Calculated properties

Calculations on N replacing S in zinc blende ZnS (q = -1) with r²SCAN yield a Bader charge of Zn (mean over 4 atoms 2.0 Å from the defect's centre) of 0.99 e and a Bader charge of S (mean over 11 atoms 3.7 Å from the defect's centre) of -0.95 e.